Compound, Space group, System, Theory, Surface formation energy [J/m^2]
ordered KBa0.5Ca0.5NbO4(11-20) surface, P-3m1, -, DFT-r2SCAN, 0.67
ErHf2Os3, P4/mmm, (110) surface, DFT-r2SCAN, 2.60
TlCuTiTe3 (thallium copper titanium telluride), P21/m, (001) surface plane, DFT-r2SCAN, 0.19
Ti3P (titanium phosphide), I-4, (001) surface plane, DFT-r2SCAN, 2.23
Hf3ZnN (hafnium zinc nitride), Pm-3m, (100) surface plane, DFT-r2SCAN, 1.74
Sr-gehlenite (Al2Sr2SiO7), P-421m, (101) surface plane, DFT-r2SCAN, 1.10
intermetallic Ti6IrGa(221) surface, Pm-3, -, DFT-PBEsol, 2.23
TaNiB, P-62m, "(30-31) surface, no spin", DFT-r2SCAN, 3.31
Ta2Ga2CuLa2NaO12(001) surface, P42/n, -, DFT-r2SCAN, 1.23